## PCl4 (space group Cm)
r2SCAN+D4 results
density: 1.78 g/cm³

## Ta2Se (space group P4/nmm)
r2SCAN+rVV10 results
density: 12.94 g/cm³
cohesive energy: 7.00 eV/atom
states at Fermi level: 0.621 per eV per atom

## WOCl3 (space group P42/mnm)
r2SCAN results
density: 4.33 g/cm³
energy above competing phases: -11 meV/atom
cohesive energy: 4.38 eV/atom

## Mg6MnVS8 (space group Fm-3m)
PBE results
density: 3.02 g/cm³
energy above competing phases: 62 meV/atom
cohesive energy: 3.89 eV/atom

## BiBO₃ (space group C2)
r2SCAN+rVV10 results
density: 6.97 g/cm³
energy above competing phases: 19 meV/atom
cohesive energy: 5.50 eV/atom

## Al₅ZnFe₂ (space group Pnnm)
r2SCAN results
density: 4.18 g/cm³
energy above competing phases: 64 meV/atom
cohesive energy: 3.73 eV/atom
states at Fermi level: 0.12 per eV per atom

## W₁₄Na₅O₄₄ (space group P1̄)
r2SCAN results
density: 6.62 g/cm³
energy above competing phases: 11 meV/atom
cohesive energy: 6.16 eV/atom
states at Fermi level: 0.15 per eV per atom

## LiNa₄F₅ (space group C2/m)
r2SCAN results
density: 2.84 g/cm³
energy above competing phases: 29 meV/atom
cohesive energy: 3.99 eV/atom

## TiCu₂K₂Se₄ (space group P4₂/mcm)
r2SCAN results
density: 4.28 g/cm³
energy above competing phases: -60 meV/atom
cohesive energy: 3.81 eV/atom

## Sn₂AcIBr₆ (space group P2₁/m)
r2SCAN+rVV10 results
density: 5.34 g/cm³
energy above competing phases: 24 meV/atom
cohesive energy: 3.50 eV/atom

## AgSbTe2 (space group R-3m)
PBE results
density: 7.02 g/cm³
energy above competing phases: 12 meV/atom
cohesive energy: 2.60 eV/atom
states at Fermi level: 0.27 per eV per atom
experiment: AgSbTe2 (Fm-3m): density = 7.12 g/cm³ (composition may be Ag19Sb29Te52)

## Tc₂CrNaO₆ (space group R3)
r2SCAN+U results
density: 5.61 g/cm³

## Co₄MgBaO₇ (space group Imm2)
r2SCAN+U results
density: 5.19 g/cm³
energy above competing phases: 62 meV/atom

## ReOsO₄ (space group P2₁2₁2)
r2SCAN results
density: 11.79 g/cm³
energy above competing phases: 90 meV/atom
cohesive energy: 5.85 eV/atom
states at Fermi level: 0.08 per eV per atom

## Bi₂OS₂ (space group P4/nmm)
r2SCAN+rVV10 results
density: 7.63 g/cm³
energy above competing phases: -5 meV/atom
cohesive energy: 3.61 eV/atom

## Zn₂Co₁₅Y₂ (space group R3̄m)
r2SCAN results
density: 8.05 g/cm³
energy above competing phases: 39 meV/atom
cohesive energy: 4.39 eV/atom
states at Fermi level: 0.69 per eV per atom

## MnLiF₄ (space group P2₁/c)
r2SCAN+U+rVV10 results
density: 3.56 g/cm³
energy above competing phases: -19 meV/atom

## RuCrFe₂O₆ (space group R3)
r2SCAN+U results
density: 5.86 g/cm³
energy above competing phases: 73 meV/atom

## NbRu₂O₆ (space group P4₂/mnm)
r2SCAN results
density: 6.59 g/cm³
energy above competing phases: 36 meV/atom
cohesive energy: 5.79 eV/atom
states at Fermi level: 0.44 per eV per atom

## Cu₅Pb₂O₈ (space group Imm2)
r2SCAN results
density: 6.93 g/cm³
energy above competing phases: 61 meV/atom
cohesive energy: 4.00 eV/atom

## Ta2Fe3Si (space group P63/mmc)
r2SCAN results
density: 11.71 g/cm³
energy above competing phases: -61 meV/atom
cohesive energy: 6.14 eV/atom
states at Fermi level: 0.98 per eV per atom

## LuNaO₂ (space group R3̄m)
r2SCAN results
density: 7.31 g/cm³
energy above competing phases: -141 meV/atom
cohesive energy: 5.83 eV/atom

## MnCsF₄ (space group Pbam)
r2SCAN results
density: 4.37 g/cm³
energy above competing phases: -5 meV/atom
cohesive energy: 4.25 eV/atom

## CdOHCl (space group P6₃mc)
r2SCAN+D4 results
density: 4.61 g/cm³
energy above competing phases: -32 meV/atom